Calculated properties

compound	symmetry	theory	electronic density of states near the Fermi level (within about 0.2 eV) [states/eV per atom]
cubic CuHf3N4	Pm-3m, No. 221	AM05	0.286